Within r²SCAN, Ga6Pt7Sc4 [Im-3m] is found to have a ⟨q_Bader⟩(Sc) of 1.70 e, a ⟨q_Bader⟩(Pt) of -1.26 e and a ⟨q_Bader⟩(Ga) of 0.34 e. AuInP2 [C2/m] was studied in r²SCAN, where its number of electrons in occupied 3p states per P atom equals 3.4 and its normalized first moment of the occupied P 3p projected density of states about EF equals -4.23 eV. CuNi [P-3m1] was studied in r²SCAN, where its ρλ along the worst axis equals 11.5 ×10⁻¹⁶ Ω m². CuNi2Y6 [Immm] was studied in r²SCAN, where its interband imaginary permittivity ε″ at 3 eV equals 10 and its interband imaginary permittivity ε″ at 5 eV equals 5.0. Within r²SCAN, IrTa2Ti [Ama2] is found to have an average volume of titanium atoms by Bader partitioning of 10.1 Å^3, an average volume of tantalum atoms by Bader partitioning of 15.7 Å^3 and an average volume of iridium atoms by Bader partitioning of 24.3 Å^3. Within r²SCAN, C2SiZr4 [Cmcm] is found to have a volume-normalised absorption cross-section of a small spherical particle in water over 400–700 nm of 13 μm²/μm³ and a volume-normalised absorption cross-section of a small spherical particle in water over 700–1350 nm of 6.8 μm²/μm³. Ge4La2Ni3Zn [P-4m2] was studied in r²SCAN, where its ρλ along the worst axis equals 29.5 ×10⁻¹⁶ Ω m². 2H-WTe2 [P63/mmc] was studied in GW (G₀W₀@r2SCAN), where its calculated Eg (direct) equals 1.33 eV, its renormalisation factor Z at the valence-band maximum equals 0.75, its renormalisation factor Z at the conduction-band minimum equals 0.76, its calculated band gap with SOC equals 1.04 eV and its calculated lowest direct energy gap with spin–orbit effects equals 1.08 eV. When WTe2 (1T', 6-layer polytype) is measured, the band gap is 0.06 eV (quantum spin Hall monolayer on bilayer graphene/6H-SiC, ARPES).